Computed values

## ruthenium metal (space group P6₃/mmc), Al_Ru + B_i defect complex, separated by 3.31 Å, 3 host atoms adjacent to both, 6 Ru around B, 96-site supercell
RPBE on rescaled r2SCAN geometries results
remark: not checked against measurements; the interaction reaches far, so further shells and periodic images may matter
binding energy Eb (positive values indicate an attractive interaction): 0.120 eV